Simulation summary

formula	symmetry	functional	formation energy [eV per atom]
Mg12In6Ga	No. 148	DFT (r2SCAN)	-0.04